First-principles data

compound & space group & functional & result \\
\hline
Sr2NiRhGe2 & Ibam, No. 72 & r²SCAN+rVV10 & magnitude of the Ni quadrupole coupling constant 6.76 MHz; maximum nickel nuclear quadrupole resonance (NQR) frequency 3.85 MHz; Rh-site V_zz 2.07 ×10²¹ V/m²; Rh quadrupolar asymmetry parameter η_Q 0.77; Ge-site V_zz 2.72 ×10²¹ V/m²; Ge quadrupolar asymmetry parameter η_Q 0.12 \\
NbVW2 & Immm & r2SCAN meta-GGA & magnitude of the V quadrupole coupling constant 2.37 MHz; maximum vanadium nuclear quadrupole resonance (NQR) frequency 0.493 MHz; W-site V_zz 9.35 ×10²¹ V/m²; W quadrupolar asymmetry parameter η_Q 0.92 \\
Ta8VGa2 & C2/m, No. 12 & r2SCAN meta-GGA & magnitude of the Ga quadrupole coupling constant 4.13 MHz; maximum gallium nuclear quadrupole resonance (NQR) frequency 2.19 MHz \\
TlSrIO6 & P312, No. 149 & r2SCAN meta-GGA & magnitude of the O quadrupole coupling constant 8.55 MHz; maximum oxygen nuclear quadrupole resonance (NQR) frequency 2.42 MHz \\